[r2SCAN+U] Ge₂MoO₆ (space group P4₂/mnm): net moment = 0.00 μB per atom
[r2SCAN] LaRuP (space group P4/nmm): shear modulus = 40 GPa, Young's modulus = 95 GPa
[HSE06] BaBe2N2 (space group I4/mcm): bulk modulus in HSE06 = 106 GPa, shear modulus in HSE06 = 65 GPa, Young's modulus in HSE06 = 162 GPa
[r2SCAN+U+rVV10] tungsten rhenium chloride (WReCl₇) (space group C2/m): volume = 24.2 Å³ per atom
[r2SCAN+U] lead tungsten technetium oxide (Pb₃W₂Tc₂O₁₃) (space group P1): largest atomic moment = 1.51 μB, magnetisation = 0.00 T, lead of parallel spins over the best other order = -63 meV per magnetic atom
[r2SCAN] Ra2CePaO6 (space group C2/m): density = 8.37 g/cm³, energy above competing phases = -82 meV/atom, cohesive energy = 6.55 eV/atom
[r2SCAN+U] CrOF (space group Pca2₁): energy of formation = -2.61 eV per atom
[r2SCAN+D4] silver bismuth sulfide (AgBiS₂) (space group R3̄m): energy of formation = -0.33 eV per atom [experiment: AgBiS2 (phase not stated): formation enthalpy = -118.6 kJ/mol (298 K, EMF)]